First-principles data

formula & space group & system & theory & migration barrier for F by vacancies along the easiest path, by HSE06 [eV] \\
\hline
AsBeCaF & P4/nmm & ion: F, by: vacancy, directions: 1 & a search for hops corrected in HSE06 (with a learned potential, which alone relaxed some or all structures) & 0.39 \\